{"compound": "CsYZnTe3", "space_group": "Cmcm", "method": "HSE06", "calculated band gap [eV]": 2.11}
{"compound": "SiTe", "space_group": "Pnma", "method": "HSE06 with spin-orbit coupling", "calculated band gap [eV]": 0.30, "experiment": "SiTe (amorphous): optical gap 1.24 eV (mobility edge to mobility edge transition, pump-probe reflectivity)"}
{"compound": "Au₂GeMgSe₄", "space_group": "I4̄", "method": "r2SCAN+rVV10", "calculated band gap [eV]": 0.00}
{"compound": "PtSi3P2", "space_group": "P1", "method": "HSE06 with spin-orbit coupling", "calculated band gap [eV]": 1.00}
{"compound": "BaCdO2", "space_group": "Pnma", "method": "HSE06", "calculated band gap [eV]": 2.28}
{"compound": "CdMg₂Te₃", "space_group": "Cc", "method": "DD-r2SCANH with spin-orbit coupling", "calculated band gap [eV]": 2.98}
{"compound": "Ga₄O₈Si", "space_group": "C2/m", "method": "HSE06", "calculated band gap [eV]": 4.60}
{"compound": "In₆O₁₂Te", "space_group": "R3̄", "method": "DD-r2SCANH with spin-orbit coupling", "calculated band gap [eV]": 3.88}
{"compound": "Li₄O₄Ti", "space_group": "Cmcm", "method": "HSE06", "calculated band gap [eV]": 6.47}
{"compound": "CaGeTe₂", "space_group": "R3̄m", "method": "HSE06", "calculated band gap [eV]": 2.09}
{"compound": "PSc₂Tl", "space_group": "R3̄m", "method": "HSE06", "calculated band gap [eV]": 0.00}
{"compound": "Sc2TlC", "space_group": "P63/mmc", "method": "r2SCAN+rVV10", "calculated band gap [eV]": 0.00}